DFT results

crystal  symmetry  case  functional  remark  result
YCuSb2  P4/nmm  r2SCAN structure  r²SCAN + Boltzmann transport with a constant mean free path  this method missed its lab check; the mean Hall coefficient's sign depends on the scattering that is assumed; the bands' parts of the mean Hall coefficient nearly cancel, so unequal scattering could change even its sign; so anisotropic that a polycrystal's value can lie far from the mean  ordinary low-field Hall coefficient RH for B ∥ a at 295 K (negative for electrons) 1.69 ×10⁻¹⁰ m³/C; ordinary weak-field Hall coefficient at 295 K with the field along the c axis (negative for electron-like carriers) 3.70 ×10⁻¹⁰ m³/C; direction-averaged ordinary low-field Hall coefficient RH at 295 K (negative for electrons) 2.36 ×10⁻¹⁰ m³/C
Hf6NiSb2  P-62m, hexagonal  r²SCAN geometry  r²SCAN + Boltzmann transport with a constant relaxation time  this method missed its lab check on Hall coefficients for a constant mean free path; so anisotropic that a polycrystal's value can lie far from the mean  ordinary low-field Hall coefficient RH for B ∥ a at 295 K (negative for electrons) -1.81 ×10⁻¹⁰ m³/C; ordinary weak-field Hall coefficient at 295 K with the field along the c axis (negative for electron-like carriers) 46.3 ×10⁻¹⁰ m³/C; direction-averaged ordinary low-field Hall coefficient RH at 295 K (negative for electrons) 14.2 ×10⁻¹⁰ m³/C
Zr5SiSb3  P63/mcm, hexagonal  r²SCAN geometry  LAK + Boltzmann transport with a constant mean free path  the same calculation in r2SCAN missed its lab check  ordinary low-field Hall coefficient RH for B ∥ a at 295 K (negative for electrons) -22.4 ×10⁻¹⁰ m³/C; ordinary weak-field Hall coefficient at 295 K with the field along the c axis (negative for electron-like carriers) -1.76 ×10⁻¹⁰ m³/C; direction-averaged ordinary low-field Hall coefficient RH at 295 K (negative for electrons) -15.5 ×10⁻¹⁰ m³/C
Ti2C  Fd-3m  r2SCAN structure  r²SCAN + Boltzmann transport with a constant relaxation time  this method missed its lab check on Hall coefficients for a constant mean free path  295 K ordinary Hall coeff. (low field, − for electrons, + for holes) 0.956 ×10⁻¹⁰ m³/C
Y5Ge3C  P63/mcm  r2SCAN structure  PBEsol + Boltzmann transport with a constant mean free path  the same calculation in r2SCAN missed its lab check; so anisotropic that a polycrystal's value can lie far from the mean  ordinary low-field Hall coefficient RH for B ∥ a at 295 K (negative for electrons) 9.92 ×10⁻¹⁰ m³/C; ordinary weak-field Hall coefficient at 295 K with the field along the c axis (negative for electron-like carriers) -21.7 ×10⁻¹⁰ m³/C; direction-averaged ordinary low-field Hall coefficient RH at 295 K (negative for electrons) -0.630 ×10⁻¹⁰ m³/C
Nb3Ga2  P4/mbm, tetragonal  r²SCAN geometry  r²SCAN + Boltzmann transport with a constant relaxation time  this method missed its lab check on Hall coefficients for a constant mean free path; so anisotropic that a polycrystal's value can lie far from the mean  ordinary low-field Hall coefficient RH for B ∥ a at 295 K (negative for electrons) 4.03 ×10⁻¹⁰ m³/C; ordinary weak-field Hall coefficient at 295 K with the field along the c axis (negative for electron-like carriers) -1.33 ×10⁻¹⁰ m³/C; direction-averaged ordinary low-field Hall coefficient RH at 295 K (negative for electrons) 2.25 ×10⁻¹⁰ m³/C
Td-niobium iridium tetratelluride  -  r2SCAN-optimized geometry with lattice parameters a < b < c  r²SCAN + Boltzmann transport with a constant mean free path  this method missed its lab check; without dispersion, so weakly bound layers or chains may lie too far apart; its Fermi surface is small, so slight doping could change this greatly; the bands' parts of the mean Hall coefficient nearly cancel, so unequal scattering could change even its sign; so anisotropic that a polycrystal's value can lie far from the mean  ordinary low-field Hall coefficient RH for B ∥ a at 295 K (negative for electrons) 223 ×10⁻¹⁰ m³/C; ordinary RH (B ∥ b, B → 0, 295 K) 107 ×10⁻¹⁰ m³/C; ordinary weak-field Hall coefficient at 295 K with the field along the c axis (negative for electron-like carriers) -246 ×10⁻¹⁰ m³/C; direction-averaged ordinary low-field Hall coefficient RH at 295 K (negative for electrons) 28.1 ×10⁻¹⁰ m³/C
LuCuSb2  P4/nmm, tetragonal  r²SCAN geometry  r²SCAN + spin-orbit coupling + Boltzmann transport with a constant mean free path  the same calculation in r2SCAN missed its lab check; the mean Hall coefficient's sign depends on the scattering that is assumed; so anisotropic that a polycrystal's value can lie far from the mean  ordinary low-field Hall coefficient RH for B ∥ a at 295 K (negative for electrons) -4.37 ×10⁻¹⁰ m³/C; ordinary weak-field Hall coefficient at 295 K with the field along the c axis (negative for electron-like carriers) 2.32 ×10⁻¹⁰ m³/C; direction-averaged ordinary low-field Hall coefficient RH at 295 K (negative for electrons) -2.14 ×10⁻¹⁰ m³/C
Pt3Al  Pm-3m  r2SCAN structure  LAK + Boltzmann transport with a constant relaxation time  the same calculation in r2SCAN missed its lab check on Hall coefficients for a constant mean free path; the lattice has imaginary phonons at 295 K in one or more functionals  295 K ordinary Hall coeff. (low field, − for electrons, + for holes) 2.00 ×10⁻¹⁰ m³/C
D022 Al3Hf  I4/mmm  -  PBEsol + Boltzmann transport with electron-phonon scattering  the same calculation in r2SCAN missed its lab check on Hall coefficients for a constant mean free path  ordinary low-field Hall coefficient RH for B ∥ a at 295 K (negative for electrons) -0.037 ×10⁻¹⁰ m³/C; ordinary weak-field Hall coefficient at 295 K with the field along the c axis (negative for electron-like carriers) 1.63 ×10⁻¹⁰ m³/C; direction-averaged ordinary low-field Hall coefficient RH at 295 K (negative for electrons) 0.519 ×10⁻¹⁰ m³/C; phonon-limited Hall mobility at 295 K from direction-averaged transport coefficients 5.3 cm²/(V s)
L12-ordered CuAu3  -  -  RPBE + Boltzmann transport with electron-phonon scattering  the same calculation in r2SCAN missed its lab check on Hall coefficients for a constant mean free path  295 K ordinary Hall coeff. (low field, − for electrons, + for holes) -0.553 ×10⁻¹⁰ m³/C; Hall mobility limited by electron-phonon scattering at T = 295 K 11 cm²/(V s)
BaPtSi  P213, cubic  r²SCAN geometry  r²SCAN + Boltzmann transport with a constant mean free path  this method missed its lab check  295 K ordinary Hall coeff. (low field, − for electrons, + for holes) 13.5 ×10⁻¹⁰ m³/C